First-principles data

* Hf(CH3O)(MeCp)2(CH3)(NH) adsorbed on Hf/N-terminated HfN(100): rev-vdW-DF2 (remark: some starts fell apart, so it may be short-lived) net charge of the adsorbed species by Bader analysis -1.45 e, work-function difference between the surface with and without the adsorbate, one adsorbate per 1.54 nm² 0.16 eV, wavenumber of the stiffest harmonic adsorbate mode 3393 cm-1
* gas-phase reaction Mo(CH2CHCH2)4 + HCOOH → Mo(CH2CHCH2)3(HCOO) + CH3CHCH2: PBE0-D3(BJ)//ωB97X-D3(BJ) (remark: the same calculation in ωB97M-V missed its lab check on activation energies; part of the path wasn't followed, so the barrier may be higher) activation enthalpy at 298 K relative to the separated reactants on the singlet surface 96.7 kJ mol⁻¹
* the aqueous cleavage of the Si-O bond of SiF3-OSi(OH)3 (a cluster model of SiO2) by water, 2 further explicit waters, in pure water, associative path: ωB97M-V/SMD//B3LYP-D4 (remark: this method missed its lab check; the change with temperature is unreliable) Gibbs free energy of activation ΔG‡ at 80 °C for the greatest climb from the reactants or any previously reached minimum 44.9 kJ mol⁻¹, log10 k (Eyring, per bond, k in s⁻¹, 80 °C, pure water) 6.2, Gibbs free energy of activation ΔG‡ at 160 °C for the greatest climb from the reactants or any previously reached minimum 60.3 kJ mol⁻¹, log10 k (Eyring, per bond, k in s⁻¹, 160 °C, pure water) 5.7
* the gas-phase protolysis Co(Me-amd)2 + N2H4 → Co(Me-amd)(NH2NH) + HMe-amd, HMe-amd: N,N'-dimethylacetamidine, Me-amd: N,N'-dimethylacetamidinate: ωB97X-D3(BJ) (remark: a ground state's spin is unsure) distance between the newly bonded Co and N atoms in the first product 1.85 Å, MBO of the newly formed Co–N bond in product 1 1.08, q_Hirshfeld(Co) in product 1 0.35 e
* freestanding graphene, one impact of a neutral 5 eV F atom, incident along the normal, aimed at a point 0.1 Å from the highest C atom, on a line that passes 0.10 Å from C at the top and 1.36 Å from C at the top, slab at 0 K, depths below the host's highest atom, negative above it: r2SCAN molecular dynamics (remark: the total energy wasn't well conserved; one trajectory, not a mean) total kinetic energy of the slab atoms after 94.6 fs 2.71 eV
* the reaction SiH3SiH2SiH2* → SiH2SiH2* + SiH3* on Si-terminated HfSi(210) (axes b < c < a): optB88-vdW//rev-vdW-DF2 (remark: not checked against measurements; an adsorbate has partly split) reaction energy at infinite separation of the adsorbed species -0.24 eV
* GaN(10-10) passivated with a single NH2 on every outermost Ga and a single H on every outermost N, etch step *Ga + *NH2 + HF(g) + HF(g) → *Ga-F + HF(g) + NH3(g) (HF turning NH2 into NH3, with a second HF as the proton's relay), supercell cross-section 0.99 nm²: r2SCAN+rVV10 (remark: the saddle covers only a later part of the step; the saddle covers only part of the step) difference in outward supercell dipole between the transition state and the starting surface (TS minus surface) -0.16 e Å
* a-Si2N2O carrying 1.7 NH2, 3.4 OH and 3.4 NH groups per square nanometre, C atom (bonded to 3 H and C) of intact adsorbed butanal, surface coverage 0.85 nm⁻²: PBEsol ΔSCF on r2SCAN+rVV10 geometries (remark: its lab check passed, but had no case like this; one small patch, and a learned potential made the glass; the surface is metastable, as it has a lower form) C 1s BE (vs. E_vac of the adsorbate-free surface, one-point calibration to experiment) 289.89 eV
* the reaction BH3* → BH2* + H* on Mo(321) precovered with 10.8 F per nm², 1.11 nm² cell: optB88-vdW//rev-vdW-DF2 (remark: the same calculation in rev-vdW-DF2 missed its lab check on clean surfaces' barriers; any barrier to entering the layer is left out) transition-state energy relative to the gas-phase reactant -1.16 eV
* amorphous 1:4:1 indium-gallium-zinc oxide, O atom (neighbours Ga at 1.88 Å (which has 4 O), Ga at 1.95 Å (5 O), Ga at 1.95 Å (4 O); 3.85 Å from the defect) at an O vacancy (charge 0; the missing O was bonded to 2 Ga and 1 Zn; nearest metals Ga at 1.5 Å, Ga at 1.6 Å, Zn at 2.7 Å, Ga at 3.0 Å and Ga at 3.5 Å): HSE06 on r2SCAN geometries (remark: such values missed their lab check; a learned potential made the glass) ¹⁷O C_Q 5.78 MHz, EFG tensor asymmetry 0.38
* H2PO4⁻-mediated cleavage of the Si–O bond of Si(OH)2-O in cyclic Si(OH)2O(SiH2O)2, a molecular model of strained SiO2, in water, 3 added explicit waters, c(etchant) = 1 mol/L, along the associative path: ωB97M-V/C-PCM//B3LYP-D4 (remark: this method missed its lab check; the change with temperature is unreliable) log10(k_Eyring/s⁻¹) per bond at 80 °C with 1 mol/L etchant 3.9, log10(k_Eyring/s⁻¹) per bond at 160 °C with 1 mol/L etchant 3.6
* otherwise clean InP(111)A-(2×2), reaction AsH3(g) + Cl* → AsH2* + HCl(g) (exchange with a surface group; the molecule's H atom bonds to the surface group's Cl atom, and the rest of the molecule stays on the surface) at a surface In atom, with an H-terminated P neighbour, 1.80 nm² supercell: r2SCAN+rVV10 (remark: not checked against measurements; the barrier may be largely the molecule's release from another site; the saddle may be that of another motion) Ea from the adsorbed state 1.12 eV, ETS − E(separated reactants) 0.55 eV, barrier for the back reaction of the adsorbed products 0.10 eV, maximum uphill energy along the full pathway through desorption, from any state to any later one 1.52 eV